Formula & Space group & System & Functional & Result \\
\hline
anti-Ruddlesden–Popper Ca4As2O & I4/mmm, #139 & - & DD-r²SCANH & calculated smallest direct gap 2.481 eV \\
RbPbCl3 & R-3c & - & HSE06 & calculated smallest direct gap 3.351 eV; hole mass (harmonic mean over directions) 0.313 m_e \\
FeC6Sn2N6 & P-3, #147 & - & rev-vdW-DF2 & calculated smallest direct gap 3.434 eV \\
GeBiSe3 & R-3, #148 & using the SiBiSe3 cell parameters & evGW@r²SCAN & calculated smallest direct gap 1.379 eV \\